DFT results

| Crystal | Symmetry | System | Theory | Result |
|---|---|---|---|---|
| trigonal GeSi$_{2}$ | P$\bar{3}$m1 | at 1 GPa | B3PW91 | calculated E$_{g}$^dir 2.422 eV |
| In2PAs | R3m | +1% biaxial strain in the (0001) plane | HSE06 | calculated E$_{g}$^dir 0.710 eV |
| tetragonal CdZn$_{2}$STe$_{2}$ | I$\bar{4}$m2 | -3% uniaxial strain along [001] | TASK | calculated E$_{g}$^dir 2.195 eV |
| rhombohedral ordered Hg$_{0.2}$Zn$_{0.8}$S$_{0.2}$Te$_{0.8}$ | R3m | +1% uniaxial strain along [1-100] | HSE06 | calculated E$_{g}$^dir 0.678 eV; strain-induced change in total energy 0.489 meV atom⁻¹; stress along the uniaxial loading direction (positive for tension) 0.550 GPa |
| cubic ordered HfAuIn$_{0.25}$Ga$_{0.75}$ | P$\bar{4}$3m | at 2 GPa | AM05 | calculated E$_{g}$^dir 0.506 eV |
| orthorhombic Ga$_{2}$BAs$_{2}$Sb | Imm2 | - | r²SCAN | calculated E$_{g}$^dir 1.311 eV |
| CdZn5S4Te2 | Cm | - | OFR2 | calculated E$_{g}$^dir 0.964 eV |
| monoclinic Sr$_{3}$Al$_{2}$As$_{4}$ | C2/c | -0.75% biaxial strain in the (100) plane | DD-PBE0 | calculated E$_{g}$^dir 1.786 eV |